DFT results

According to RPBE on rescaled r²SCAN geometries, NiSi₂ (Fm3̄m) has a bulk density of states at the Fermi energy of 0.300 states/(eV atom).
According to r2SCAN meta-GGA, Rh (Fm3̄m) has a bulk density of states at the Fermi energy of 1.23 states/(eV atom).